Computed values

harmonic transition-state theory on RPBE//rev-vdW-DF2 predicts that the H-elimination step cyclo[C(CHCH<sub>3</sub>)CCHCHCH]* → cyclo[C(CHCH<sub>2</sub>)CCHCHCH]* + H* on an Ru(10-15) slab has a decadic logarithm of the forward rate coefficient in s⁻¹ at 200 °C of 8.8, a decadic logarithm of the forward rate coefficient in s⁻¹ at 300 °C of 9.5, a decadic logarithm of the forward rate coefficient in s⁻¹ at 400 °C of 9.9 and a log10 of the reverse rate constant in s⁻¹ at 300 °C, per site at unit coverages of 4.1.
harmonic transition-state theory on RPBE//rev-vdW-DF2 predicts that the loss of one H atom from adsorbed CH<sub>3</sub>COH to the Rh(111) surface, leaving CH<sub>2</sub>COH* and H* has a decadic logarithm of the forward rate coefficient in s⁻¹ at 200 °C of 5.1, a decadic logarithm of the forward rate coefficient in s⁻¹ at 300 °C of 6.3, a decadic logarithm of the forward rate coefficient in s⁻¹ at 400 °C of 7.1 and a log10 of the reverse rate constant in s⁻¹ at 300 °C, per site at unit coverages of 7.9.
harmonic transition-state theory on RPBE//rev-vdW-DF2 predicts that the loss of one H atom from adsorbed CH<sub>2</sub>NH<sub>2</sub> to the Mo(110) surface, leaving CHNH<sub>2</sub>* and H* has a decadic logarithm of the forward rate coefficient in s⁻¹ at 200 °C of 7.5, a decadic logarithm of the forward rate coefficient in s⁻¹ at 300 °C of 8.5, a decadic logarithm of the forward rate coefficient in s⁻¹ at 400 °C of 9.1 and a log10 of the reverse rate constant in s⁻¹ at 300 °C, per site at unit coverages of 5.2.
harmonic transition-state theory on r²SCAN+rVV10//rev-vdW-DF2 gives SiC(ads) → C(ads) + Si(ads) on Ir(111) (remark: the same calculation in rev-vdW-DF2 missed its lab check on barriers) a decadic logarithm of the forward rate coefficient in s⁻¹ at 200 °C of 10.0, a decadic logarithm of the forward rate coefficient in s⁻¹ at 300 °C of 10.4, a decadic logarithm of the forward rate coefficient in s⁻¹ at 400 °C of 10.7 and a log10 of the reverse rate constant in s⁻¹ at 300 °C, per site at unit coverages of 4.7.
harmonic transition-state theory on optB88-vdW//rev-vdW-DF2 predicts that the reaction Cu(cyclo[CH2CH2CHCHCH2CHCHCH])(hfac)* → Cu(hfac)* + cyclo[CH2CH2CHCHCH2CHCHCH]* on Al-terminated θ-CuAl2(001) (hfac: hexafluoroacetylacetonate) (remark: the same calculation in rev-vdW-DF2 missed its lab check on barriers; a pose with a barely broken bond is lower; the saddle has no imaginary mode on a rigid slab; further bonds break past the saddle) has a decadic logarithm of the forward rate coefficient in s⁻¹ at 200 °C of 1.3, a decadic logarithm of the forward rate coefficient in s⁻¹ at 300 °C of 3.4 and a decadic logarithm of the forward rate coefficient in s⁻¹ at 400 °C of 4.9.
harmonic transition-state theory on rev-vdW-DF2 predicts that the reaction CH2C(O)CHNCH2O* → CH2NCHC(CH2)O* + O* on Cu(111) (remark: this method missed its lab check on barriers) has a decadic logarithm of the forward rate coefficient in s⁻¹ at 200 °C of 4.3, a decadic logarithm of the forward rate coefficient in s⁻¹ at 300 °C of 5.7, a decadic logarithm of the forward rate coefficient in s⁻¹ at 400 °C of 6.7 and a log10 of the reverse rate constant in s⁻¹ at 300 °C, per site at unit coverages of 10.6.
harmonic transition-state theory on rev-vdW-DF2 predicts that the reaction MoO* → Mo* + O* on Mo/N-terminated β-Mo2N(001) (remark: this method missed its lab check on barriers; the saddle has no imaginary mode on a rigid slab) has a decadic logarithm of the forward rate coefficient in s⁻¹ at 200 °C of 0.7, a decadic logarithm of the forward rate coefficient in s⁻¹ at 300 °C of 2.9, a decadic logarithm of the forward rate coefficient in s⁻¹ at 400 °C of 4.4 and a log10 of the reverse rate constant in s⁻¹ at 300 °C, per site at unit coverages of 9.2.
harmonic transition-state theory on rev-vdW-DF2 gives the reaction SiH3SiH2SiH2* → SiH3SiH2* + SiH2* on Si-terminated hexagonal MoSi2(10-11) (remark: this method missed its lab check on barriers; a bond is so stretched that an adsorbate may be little more than its pieces; the saddle has no imaginary mode on a rigid slab; a lower path, on which other bonds change too, may exist; the barrier may be far too high, as the path may not begin at the reactant's lowest pose) a decadic logarithm of the forward rate coefficient in s⁻¹ at 200 °C of 6.8, a decadic logarithm of the forward rate coefficient in s⁻¹ at 300 °C of 8.0, a decadic logarithm of the forward rate coefficient in s⁻¹ at 400 °C of 8.8 and a log10 of the reverse rate constant in s⁻¹ at 300 °C, per site at unit coverages of 2.9.